Ca4MnFe3O10 [P21/c] by r2SCAN+U and HSE06 -> static k value 16